DFT results

We ran r²SCAN on HfRu4Sn3 (space group I4/mmm) and found that its Ru–Sn nearest-neighbor distance is 2.75 Å and its Hf–Ru nearest-neighbor distance is 2.78 Å. We ran r²SCAN on SrAg$_5$Ge$_2$ (space group No. 71) and found that its real part of the dielectric function at 633 nm is -4.6 and its optical dielectric constant (imaginary part, 633 nm) is 13. We ran r2SCAN shifted to the HSE06 gap + spin-orbit coupling on LuBi$_3$O$_4$Cl$_4$ (space group No. 38) and found that its static refractive index n(0) is 2.29, its ion-clamped dielectric constant is 5.25, its n(589 nm) is 2.38, its birefringence in the long-wavelength limit is 0.163, its Δn at 589 nm is 0.185 and its constringence is 19. When Ta$_2$RuSi$_2$ (space group No. 127) is calculated with r²SCAN, the Ta 5d partial density of states at the Fermi level per eV per Ta atom is 0.29, the Ru 4d partial density of states at the Fermi level per eV per Ru atom is 0.089 and the Si 3p partial density of states at the Fermi level per eV per Si atom is 0.016.